Simulation summary

## tetragonal Mo₂ClF₅ in I4₁md
r2SCAN+U results
largest altermagnetic splitting: 0.43 eV
mean altermagnetic splitting: 0.071 eV
lead of the best altermagnetic order over the best other: 7.0 meV per magnetic atom

## tetragonal Ba₂Fe₂O₅ in I4̄2m
r2SCAN+rVV10 results
largest altermagnetic splitting: 0.38 eV
mean altermagnetic splitting: 0.107 eV
lead of the best altermagnetic order over the best other: 75.5 meV per magnetic atom

## Fe2ClF5 in C2
r2SCAN+U results
largest altermagnetic splitting: 0.62 eV
mean altermagnetic splitting: 0.069 eV
lead of the best altermagnetic order over the best other: 35.5 meV per magnetic atom

## monoclinic CoMoO(PO₄) in C2/c
r2SCAN+U results
largest altermagnetic splitting: 0.57 eV
mean altermagnetic splitting: 0.141 eV
lead of the best altermagnetic order over the best other: 12.9 meV per magnetic atom

## monoclinic Li₂MnCrO₄ in C2/c
r2SCAN+U results
largest altermagnetic splitting: 0.38 eV
mean altermagnetic splitting: 0.076 eV
lead of the best altermagnetic order over the best other: 9.5 meV per magnetic atom

## orthorhombic CrBO₃ in Pnma
r2SCAN+U results
largest altermagnetic splitting: 0.12 eV
mean altermagnetic splitting: 0.020 eV
lead of the best altermagnetic order over the best other: 0.3 meV per magnetic atom

## SrFeON in I212121
r2SCAN results
largest altermagnetic splitting: 0.22 eV
mean altermagnetic splitting: 0.047 eV
lead of the best altermagnetic order over the best other: 38.6 meV per magnetic atom

## CoMnPN3 in Cc
r2SCAN+rVV10 results
largest altermagnetic splitting: 0.33 eV
mean altermagnetic splitting: 0.066 eV

## tetragonal TiCl₂F in P4₂/mmc
r2SCAN+rVV10 results
largest altermagnetic splitting: 0.30 eV
mean altermagnetic splitting: 0.096 eV
lead of the best altermagnetic order over the best other: 0.1 meV per magnetic atom

## MnGeP₂ chalcopyrite
r2SCAN+rVV10 results
largest altermagnetic splitting: 0.34 eV
mean altermagnetic splitting: 0.044 eV
lead of the best altermagnetic order over the best other: 35.5 meV per magnetic atom

## monoclinic KAgIrF₇ in C2/c
r2SCAN results
largest altermagnetic splitting: 0.35 eV
mean altermagnetic splitting: 0.052 eV
lead of the best altermagnetic order over the best other: 5.1 meV per magnetic atom

## monoclinic KAgBeF₅ in C2/c
r2SCAN results
largest altermagnetic splitting: 0.18 eV
mean altermagnetic splitting: 0.046 eV
lead of the best altermagnetic order over the best other: 0.1 meV per magnetic atom

## cubic Co₄B₆O₁₃ in I4̄3m
r2SCAN+U results
largest altermagnetic splitting: 0.25 eV
mean altermagnetic splitting: 0.041 eV
lead of the best altermagnetic order over the best other: 0.0 meV per magnetic atom

## monoclinic Ca₂CrOsO₆ in P2₁/m
r2SCAN results
largest altermagnetic splitting: 0.11 eV
mean altermagnetic splitting: 0.018 eV
lead of the best altermagnetic order over the best other: 14.6 meV per magnetic atom

## orthorhombic MnI₂ in Pnnm
r2SCAN+U+rVV10 results
largest altermagnetic splitting: 0.39 eV
lead of the best altermagnetic order over the best other: 8.7 meV per magnetic atom

## ramsdellite MnO₂
r2SCAN+U+rVV10 results
largest altermagnetic splitting: 0.21 eV
mean altermagnetic splitting: 0.027 eV
lead of the best altermagnetic order over the best other: 7.5 meV per magnetic atom

## tetragonal RbCu₂TaO₅ in P4/mmm
r2SCAN+rVV10 results
largest altermagnetic splitting: 0.28 eV
mean altermagnetic splitting: 0.038 eV
lead of the best altermagnetic order over the best other: 0.0 meV per magnetic atom

## tetragonal CdMn₂O₄ in I4₁/amd
r2SCAN+U results
largest altermagnetic splitting: 0.39 eV
mean altermagnetic splitting: 0.090 eV

## TlAgCuF5 in C2/c
r2SCAN results
largest altermagnetic splitting: 0.35 eV
mean altermagnetic splitting: 0.063 eV
lead of the best altermagnetic order over the best other: 10.1 meV per magnetic atom

## orthorhombic Fe₂CrBr₆ in Pnnm
r2SCAN+U+rVV10 results
largest altermagnetic splitting: 0.25 eV
mean altermagnetic splitting: 0.096 eV
lead of the best altermagnetic order over the best other: 1.7 meV per magnetic atom

## rhombohedral ScWO₃ in R3c
r2SCAN+U results
largest altermagnetic splitting: 0.21 eV
mean altermagnetic splitting: 0.033 eV
lead of the best altermagnetic order over the best other: 21.3 meV per magnetic atom

## FeBrCl in Pmn21
r2SCAN+U+rVV10 results
largest altermagnetic splitting: 0.33 eV
mean altermagnetic splitting: 0.049 eV
lead of the best altermagnetic order over the best other: 10.5 meV per magnetic atom

## monoclinic MnCrVSe₃ in Cc
r2SCAN results
largest altermagnetic splitting: 0.37 eV
mean altermagnetic splitting: 0.068 eV
lead of the best altermagnetic order over the best other: 0.0 meV per magnetic atom

## tetragonal FeIrSbO₆ in P4̄2₁m
r2SCAN results
largest altermagnetic splitting: 0.40 eV
mean altermagnetic splitting: 0.075 eV
lead of the best altermagnetic order over the best other: 7.1 meV per magnetic atom

## tetragonal Cs₂ZnCo₂Te₄ in P4₂/nnm
r2SCAN+rVV10 results
largest altermagnetic splitting: 0.46 eV
mean altermagnetic splitting: 0.084 eV
lead of the best altermagnetic order over the best other: 1.2 meV per magnetic atom

## ε-FeO(OH)
r2SCAN results
largest altermagnetic splitting: 0.52 eV
mean altermagnetic splitting: 0.110 eV
lead of the best altermagnetic order over the best other: 49.5 meV per magnetic atom

## CuPd2F6 in P21/c
r2SCAN results
largest altermagnetic splitting: 0.20 eV
mean altermagnetic splitting: 0.047 eV
lead of the best altermagnetic order over the best other: 14.4 meV per magnetic atom

## monoclinic CsAgAlF₆ in C2/c
r2SCAN results
largest altermagnetic splitting: 0.07 eV
mean altermagnetic splitting: 0.015 eV
lead of the best altermagnetic order over the best other: 0.0 meV per magnetic atom

## monoclinic CaCoF₅ in C2/c
r2SCAN+U results
largest altermagnetic splitting: 0.18 eV
mean altermagnetic splitting: 0.026 eV
lead of the best altermagnetic order over the best other: -0.5 meV per magnetic atom

## Co2O(PO4) in Pnma
r2SCAN+U results
largest altermagnetic splitting: 0.12 eV
mean altermagnetic splitting: 0.015 eV
lead of the best altermagnetic order over the best other: 16.6 meV per magnetic atom

## trigonal FeS in P321
r2SCAN results
largest altermagnetic splitting: 0.60 eV
mean altermagnetic splitting: 0.059 eV
lead of the best altermagnetic order over the best other: 68.5 meV per magnetic atom

## orthorhombic Mn₃Se₂S in Cmcm
r2SCAN results
largest altermagnetic splitting: 0.97 eV
mean altermagnetic splitting: 0.212 eV
lead of the best altermagnetic order over the best other: 30.9 meV per magnetic atom